Simulation summary

Compound	Space group	Case	Theory	Remark	Result	observed
cubic CaF2	-	O_F center, 3.12% O substitution	hybrid DFT (HSE06)	-	total spin moment per cell 1 μB; maximum local spin moment 0.748 μB	-
Pd4Ag3	I4/mmm, No. 139	(001) surface, slab thickness = 14.0 Å	PBEsol+DMFT	-	maximum long-time d-shell magnetic moment in the paramagnetic phase 0.053 μB; largest equal-time local magnetic moment of any d shell 0.632 μB; quasiparticle mass enhancement factor m*/m_b 1.097	-
FeCo4Ge	-	slab model of the (100) surface, thickness ≈ 15 Å, indices referred to the ordered cell, Pt substituted for the outermost Co	hybrid DFT (HSE06)	-	theoretical energy gap 0.00 eV	-
LaPtGaN	P4/nmm	neutral Pt vacancy, 32-atom cell	DFT (r2SCAN)	-	density of states within about 0.4 eV of the Fermi energy 0.325 states/eV per atom	-
Ta2Pt4Ni3	-	slab model of the (001) surface, thickness ≈ 8 Å, indices referred to the ordered cell, Pd substituted for the outermost Ni	v2-sregTM	-	density of states within about 0.2 eV of the Fermi energy 0.877 states/eV per atom	-
tetragonal scheelite LuNbO4	-	(001) surface, slab thickness = 8.1 Å	PBEsol+DMFT	-	theoretical energy gap 4.53 eV	-
CsCl-type RhIn	Pm-3m, No. 221	Al_In center, 1 out of 16	MACE-MPA-0 (machine-learned potential)	-	substitution energy -0.85 eV	-
K4MnBr6	R-3c	neutral Mn-on-Br antisite, 44-atom cell	hybrid DFT (HSE06)	-	theoretical largest energy gap near the Fermi level 1.603 eV; theoretical gap between the highest occupied and lowest unoccupied levels 1.335 eV; total spin moment per cell 24 μB; maximum local spin moment 4.675 μB	-
In3AlN4	Pc	neutral N vacancy (site 2 of 4), 32-atom cell	hybrid DFT (HSE06)	-	theoretical largest energy gap near the Fermi level 2.165 eV; theoretical gap between the highest occupied and lowest unoccupied levels 0.000 eV	-
CsO3Br	R3m, No. 160	S_Br center, 1 out of 9	hybrid DFT (HSE06)	-	theoretical largest energy gap near the Fermi level 3.015 eV; theoretical gap between the highest occupied and lowest unoccupied levels 3.015 eV; total spin moment per cell 1 μB; maximum local spin moment 0.139 μB	-
Ti4SiCN	Cmc21, No. 36	-	vdW-DF3-opt2	-	density of states within about 0.4 eV of the Fermi energy 0.479 states/eV per atom	-
ordered Ga0.25Al0.75As	I-42m, No. 121	-	hybrid DFT (HSE06)	-	theoretical largest energy gap near the Fermi level 2.110 eV; theoretical gap between the highest occupied and lowest unoccupied levels 2.110 eV	Ga0.25Al0.75As (alloy, F-43m): band gap = 2.0 eV (300 K, indirect, Schottky barrier photoresponse)
RuCoNi2	P-6m2	(11-20) surface, 7.6 Å film	HISS	doubtful: the run may have ended in a false, metastable or unconverged electronic or spin state	vacuum work function 4.06 eV	-
Ba2ZnO3	C2/c	Ge substituting for Zn, 1 in 4	hybrid DFT (HSE06)	-	theoretical largest energy gap near the Fermi level 3.216 eV; theoretical gap between the highest occupied and lowest unoccupied levels 3.216 eV	-
Cu3VSTe3	R3m, No. 160	-	SCAN	-	directionally averaged hole effective mass (harmonic mean) 0.355 mₑ	-
WTe2	P-6m2, No. 187	-	rVV10	doubtful	electron effective mass m* 0.48 mₑ	-
half-Heusler HfRuSb	-	(110) surface, slab thickness = 8.8 Å	hybrid DFT (HSE06)	-	theoretical energy gap 0.00 eV	-
Ba5Ga5Sn	P-6m2	As substituting for Sn, 1 in 4	DFT-PBEsol	-	substitution energy -0.72 eV	-
Rb2NiBr5	I4mm, No. 107	(100) surface, slab thickness = 14.9 Å	hybrid DFT (HSE06)	-	average nearest-neighbor distance ⟨d_NN⟩ 2.684 angstrom; film thickness t from the outermost nuclear positions 14.50 angstrom; shortest nearest-neighbor distance 2.366 angstrom	-
LuPb2	I4/mmm	(101) surface, 10.9 Å film	WC	doubtful	density of states within about 0.2 eV of the Fermi energy 0.840 states/eV per atom	-
Re2STe3	P-1	sheet, 2 layers	vdW-DF	-	theoretical direct band gap 1.134 eV	-
Ag4Al3	R3m, No. 160	-	r2SCAN+D3(BJ)	-	volume 16.2 Å3/atom	-
MgC2	P42/mnm, No. 136	Re_Mg center, 1 out of 16	DFT-PBEsol	doubtful: two programs disagree under PBEsol	maximum local spin moment 0.458 μB	-
LaScBi2O6	R3, No. 146	Cd_Bi center (site 2 of 2), 1 out of 6	SCAN+rVV10	doubtful: it includes the strain energy of another functional's geometry	substitution energy 0.70 eV	-
Rb4Au2O	C2/m, No. 12	-	vdW-DF-cx	doubtful: it includes the strain energy of another functional's geometry	formation enthalpy -0.63 eV/atom	-
CuPt-ordered InP0.5As0.5	R3m, No. 160	(11-20) surface, slab thickness = 8.5 Å	DFT (LDA)	-	electron affinity (EA) 4.30 eV	-
MgCo2V2O8	C2/m, No. 12	Ge_V center, 1 out of 4	DFT (r2SCAN)	-	total spin moment per cell 13 μB; maximum local spin moment 2.816 μB	-
YbAu2	I4/mmm, No. 139	(110) surface, slab thickness = 7.8 Å	DFT-PBEsol	-	specific surface energy 0.85 J/m^2	-
TiNb3C2N2	I4/mmm, No. 139	-	hybrid DFT (HSE06)	-	density of states within about 0.2 eV of the Fermi energy 0.332 states/eV per atom	-
HfZn3Ga3	R-3m, No. 166	-	SevenNet-0 (machine-learned potential)	-	Voigt–Reuss–Hill shear modulus 29.12 GPa; isotropic Young's modulus in the Voigt–Reuss–Hill (VRH) scheme 77.38 GPa; stiffness matrix element C11 132.2 GPa; stiffness matrix element C12 64.13 GPa; stiffness matrix element C13 48.27 GPa; stiffness matrix element C33 101.6 GPa	-
spinel Ni2GeO4	-	Rh_Ge center, 1 out of 4	r2SCAN+rVV10	-	total spin moment per cell 15 μB; maximum local spin moment 1.640 μB	-
CaLa2Pt2	P4/mbm, No. 127	-	MACE-MPA-0 (machine-learned potential)	-	Voigt–Reuss–Hill shear modulus 19.59 GPa; isotropic Young's modulus in the Voigt–Reuss–Hill (VRH) scheme 53.23 GPa; stiffness matrix element C11 77.24 GPa; stiffness matrix element C12 56.89 GPa; stiffness matrix element C13 49.82 GPa; stiffness matrix element C33 99.71 GPa	-